Q: What does r2SCAN molecular dynamics give for one impact of a neutral 6.8 eV Xe atom on bare Pt(111) (incident at 45° from the normal, on a line that passes 0.92 Å from Pt at the top and 1.05 Å from Pt at the top, slab at 0 K, depths below the host's highest atom, negative above it) (remark: one trajectory, not a mean)?
A: The kinetic energy of the slab (at 357.1 fs) is 1.58 eV.

Task: estimate the HSE06 on r2SCAN geometries result for a Ga atom (neighbours O at 1.84, 1.90 and 1.94 Å; H at 1.69 Å; nearest metal Ga at 2.82 Å; 1.66 Å from the defect) at an O vacancy holding one H (charge 0; as H on metal; the missing O was bonded to 3 Ga; nearest metals Ga at 1.7 Å, Ga at 2.0 Å, Ga at 2.2 Å, Ga at 3.0 Å and Ga at 3.4 Å) in Ga$_{2}$O$_{3}$ with an amorphous structure (remark: not checked against measurements; a learned potential made the glass; this method's Ga and In couplings were 30 to 70% too small in two measured radicals; the isotropic part lacks core polarization; this form is never the stable one in HSE06).
Answer: isotropic ⁶⁹Ga hyperfine coupling 851 MHz, principal ⁶⁹Ga hyperfine value (smallest in size) 806 MHz, principal ⁶⁹Ga hyperfine value (middle in size) 819 MHz and principal ⁶⁹Ga hyperfine value (largest in size) 928 MHz

Task: estimate the PBEsol result for L12 Ni$_{3}$Ge (r2SCAN structure).
Answer: mean Fermi velocity 1.76 ×10⁵ m/s

Task: estimate the B2GP-PLYP-D3(BJ)//ωB97X-D3(BJ) result for the gas-phase dissociation AlH(tBu) → Al(tBu) + H (remark: not checked against measurements).
Answer: bond dissociation energy at 0 K 1.96 eV